Calculations on an O atom (bonded to 3 Al at 1.81 to 1.88 Å; 0.6 Å into the amorphous Al2O3 from the interface) in a stack of amorphous Al2O3 on an amorphous InGaZnO4 substrate with PBEsol ΔSCF on HSE06 geometries (remark: atoms' shifts narrowly missed their lab check; one small model of the interface) yield a core-level shift (CLS) of O 1s from its mean binding energy at interior sites of the amorphous Al2O3 of -0.30 eV, an initial-state contribution to the O 1s core-level shift relative to the mean line inside the amorphous Al2O3 of -0.01 eV and a final-state screening component of the O 1s XPS shift from the mean line in the bulk-like region of the amorphous Al2O3 of -0.29 eV.

Calculations on an O atom (bonded to 2 In and 2 Ga at 1.97 to 2.22 Å) in amorphous indium gallium oxide with an atomic In:Ga ratio of 2:1 (melt-quench model no. 7, without defects) with HSE06 on r2SCAN geometries (remark: such values missed their lab check; a learned potential made the glass) yield an electric quadrupole coupling constant C_Q of the O-17 nucleus of 2.00 MHz.

With LAK on r2SCAN geometries, we obtain for an O atom (bonded to 4 In; 2.68 Å from the defect) at an O vacancy (charge +2; the missing O was bonded to 2 In, 1 Ga and 1 Zn; nearest metals In at 2.0 Å, Ga at 2.1 Å, In at 2.6 Å, Zn at 2.8 Å and Zn at 3.2 Å) in amorphous In-Ga-Zn oxide (In:Ga:Zn = 3:1:2) (remark: such values missed their lab check; a learned potential made the glass; includes a lasting rearrangement of the glass) an electric quadrupole coupling constant C_Q of the O-17 nucleus of 3.82 MHz.

With PBEsol on HSE06 geometries, we obtain for a substitutional Al impurity at the Y site (Al_{Y}) in bixbyite Y2O3 (charge +2, spin 1, on the Y site with 6 O at a mean 2.28 Å, about C2 symmetry, nucleus: Y with 6 O at 2.22 to 2.48 Å, 2.34 Å from the atom with the most spin, mean of 2 alike) a local spin population from Voronoi analysis of -0.006 electrons.

With G0W0 from r2SCAN + r2SCAN relaxation energies, we obtain for a substitutional Sn impurity at the Al site (Sn_{Al}) in MgAl2O4 spinel (remark: the host's gap may be too narrow; not converged with the cell's size; not checked against measurements) a transition level (1-/1+) above E_v of 6.37 eV.

With HISS, we obtain for interstitial H near the interface of pseudomorphic In0.5Ga0.5As on InP(001) (3.1 Å into the In0.5Ga0.5As from interface 1, bonded to 1 As at charge +1, bonded to 1 Ga at charge -1, Fermi level at the VBM of In0.5Ga0.5As, against H2 molecules) (remark: one site in one model; its depth differs with its charge; not checked against measurements) a formation energy for a defect charge of -1 of 2.40 eV.

With r2SCAN+rVV10, we obtain for the etch step (*C)CH3 → *CH + CH2(g) (CH2 leaving; once the site has reacted with 2 H2) on diamond(100)(2×1) with a single H on every dimer atom (cell area 1.01 nm²) (remark: may include the relief of strain in an etched pit) a ZPE correction to ΔE to the separated products of -0.28 eV.

With r2SCAN molecular dynamics, we obtain for the recoil ejection of HfCl from the surface of monoclinic HfO2(-111), initially bare, with O replaced by 2 Cl at 0.8 per nm² (HfCl (bridging ligands included) given a 19.6 eV kick normal to and out of the surface, 5 Hf-O, 1 Hf-Cl and 1 Cl-Hf bonds to the surface, Hf lying 1.77 Å below the top atom, 1.31 nm² lateral cell, 0 K, one MD run, desorbing fragment = kicked atoms with retained ligands, minus any that broke loose) (remark: may be off, as the trajectory didn't conserve energy well) a rise of the departing fragment at 150.36 fs of 3.51 Å, a rise of the departing fragment at 199.95 fs of 4.02 Å, a rise of the departing fragment at 243.04 fs of 4.51 Å, a rise of the departing fragment at 290.26 fs of 5.00 Å and a rise of the departing fragment at 348.41 fs of 5.51 Å.

Calculations on the P63mc phase of ZnO incorporating 2.6×10²¹ V atoms per cm³ in place of 6.25% of its Zn atoms (periodic charge-neutral doping, pristine r2SCAN lattice constants, SOC not included) with HSE06 on r2SCAN geometries (remark: not checked against measurements; unreliable, as the coarse k-mesh may polarize the carriers falsely) yield a total magnetization per dopant atom of 2.27 Bohr magnetons, a μ(V) of 1.87 Bohr magnetons and a magnetic moment on the neighbours of V of 0.02 Bohr magnetons.

With RPBE on rescaled r2SCAN geometries, we obtain for the C-O pair (interstitial C and interstitial O) in Rh (space group Fm-3m) (108-site supercell) (remark: not checked against measurements; may not be converged with the cell's size; only an order of magnitude, with no vibrational entropy) a log10 of the equilibrium association constant K = [XY]/([X][Y]) in dilute solution at 100 °C (pair and free-solute concentrations per host atom) of 1.4 and a log10 of the equilibrium association constant K = [XY]/([X][Y]) in dilute solution at 400 °C (pair and free-solute concentrations per host atom) of 1.3.

Calculations on hydrogen loss from adsorbed SiH3N(CH3)2 (SiH3N(CH3)2* → SiH2N(CH3)2* + H*) on the Si-terminated C54-TiSi2(111) slab carrying 4.4 preadsorbed CH3CH(CH3)O/nm² (supercell area of 1.36 nm²) with rev-vdW-DF2 (remark: this method missed its lab check on clean surfaces' barriers; the layer has a lower arrangement that the search missed; the surface itself rearranges; counts from the reactant's rearranged layer; the top may be too high, as its layer is in a higher form than the reactant's; the search may have missed a lower arrangement of the layer) yield an E_a,app (from the gas-phase reactant) of 1.38 eV.

Calculations on the reaction TiI4* → TiI3* + I* on Al-terminated γ-TiAl(110) precovered with 8.8 H per nm² (supercell area of 1.37 nm²) with RPBE//rev-vdW-DF2 (remark: DFT didn't follow the whole path) yield an activation barrier relative to the adsorbed reactant of 0.14 eV and an E_a,app (from the gas-phase reactant) of -1.40 eV.

Calculations on a substitutional Pt impurity at the Si site (Pt_{Si}) in O4 Si1 Zr1 (space group I41/amd) with r2SCAN with HSE06 band edges (remark: spin-orbit coupling matters here, and is left out; less sure for a partly filled d or f shell; the host's gap may be too narrow) yield a double acceptor level (2-/1-) above E_v of 3.97 eV and a double acceptor level (2-/1-) below E_c of 2.48 eV.

With HSE06, we obtain for a substitutional Y impurity at the Al site neighboring an O vacancy defect (Y_{Al}–Vac_{O}) in alpha-Al2O3 (space group R-3c) (minimum-energy configuration at every charge state) (remark: not checked against measurements) a double donor level (1+/2+) above E_v of 3.37 eV, a linear pressure coefficient of ε(+2/+1) − E_VBM of -18 meV/GPa and a d[E_C − ε(+2/+1)]/dP of 69 meV/GPa.

Calculations on an In atom (bonded to 5 O; 3.99 Å from the defect) at an O vacancy (charge 0; the missing O was bonded to 4 In; nearest metals In at 1.9 Å, In at 2.2 Å, In at 2.3 Å, In at 2.7 Å and In at 3.9 Å) in amorphous indium gallium zinc oxide with an atomic ratio of In:Ga:Zn = 4:1:1 with r2SCAN (remark: not checked against measurements; a learned potential made the glass; with the core hole its sign may differ) yield an initial-state contribution to the In 1s binding energy shift from the average over In atoms in the defect-free film of -0.10 eV and an In 1s binding energy shift without final-state effects, relative to the same atom in the absence of the defect of 0.06 eV.

Calculations on initially bare m-WO3(001) after adsorption of 3.7 HBr/nm² (1.08 nm² supercell) with r2SCAN+rVV10 yield a mean Bader charge before modification of surface O bonded to 1 H of the added atoms of -0.79 e and a Q_Bader (mean, after modification) of surface O bonded to 1 added H of -1.07 e.

Calculations on outward diffusion of B at the Nb(110) surface (1.6 B atoms/nm², from its most stable site 2.15 to 4.3 Å deep to that up to 2.15 Å deep) with r2SCAN+rVV10 on rescaled rev-vdW-DF2 geometries (remark: not checked against measurements) yield a zero-point-exclusive overall barrier height of 1.18 eV.

Calculations on the reaction C2H5* → H* + C2H4(g) (β-hydride elimination; the group's β H atom goes to a surface Al atom that is two bonds from its site) at two neighbouring top atoms (Al-C2H5 and Al-H) on otherwise H-terminated AlN(0001) (three out of four top-layer atoms carry H, 1.00 nm² simulation cell) with transition-state theory on rev-vdW-DF2//r2SCAN+rVV10 (remark: not checked against measurements; the products lie above the transition state) yield a decadic logarithm of the kinetic constant for passing over the barrier, k in s⁻¹, at 1100 °C of 10.5, a decadic logarithm of the kinetic constant for passing over the barrier, k in s⁻¹, at 1350 °C of 11.0 and a decadic logarithm of the kinetic constant for passing over the barrier, k in s⁻¹, at 1600 °C of 11.4.

Calculations on a substitutional C impurity at the As site neighboring an As vacancy defect (C_{As}–Vac_{As}) in zinc-blende GaAs (space group F-43m) (charge +2, Cs symmetry, local vibrational mode: the 3rd highest of 3, mainly a stretch of Ga-C) with r2SCAN yield a change in harmonic wavenumber when the defect's carbon-12 atom is replaced by carbon-13 of -18.7 cm⁻¹.

Calculations on CCH2CC(O)O adsorbed on Ir(100) with rev-vdW-DF2 (remark: this method missed its lab check) yield a ΔE_f (vs. CH4(g), H2O(g), H2(g)) of 4.05 eV.

Calculations on Ge on Si's site with added H near the interface of nitrided SiO2 on the polar faces of 4H-SiC (depth 3.2 Å into 4H-SiC measured from interface 1, the (0001) Si face of 4H-SiC facing nitrided SiO2) with TASK (remark: one site in one model; shallow levels aren't counted) yield a lowest-formation-energy charge state with the Fermi level at the valence band edge of 4H-SiC of 1 e and a defect charge state with the Fermi level at the conduction band edge of 4H-SiC of -1 e.

Calculations on the band of the up-and-down vibration of H bonded to three Ru (mixed with the in-plane vibration of H bonded to three Ru; one mode per cell) at the reacting site after the step C5H5* → C5H4* + H* (earlier: Cp is adsorbed alone) on bare Ru(0001) (1.0 nm² cell) with r2SCAN+rVV10 (remark: the product may have lower forms) yield a relative weight of the specified vibration in the band of 79 %.

Calculations on an ordered monolayer of the carboxylic acid C8H8O2 (R-COOH → RCOO* + H*, R = benzyl, H* on a surface anion) on bare wurtzite ZnO(10-10) (3.98 molecules per nm², 2 per cell) with optB88-vdW on rev-vdW-DF2 geometries (remark: this kind of calculation missed its lab check; such changes were mostly too negative) yield a work function change upon coating (vacuum level shift, no band bending) of -0.43 eV.

With rev-vdW-DF2, we obtain for Ir substituting for one Ti atom at a depth of 2.2 Å in Ti(0001) (remark: magnetic, but relaxed without spin) an Ir z-coordinate relative to the top atoms of the clean slab (positive towards vacuum) of -2.37 Å, an off-site relaxation distance of iridium of 0.22 Å, a distance between Ir and the closest Ti atom of 2.54 Å, a net charge on iridium (Bader partitioning) of -2.50 e and a maximal displacement magnitude among host atoms of 0.40 Å.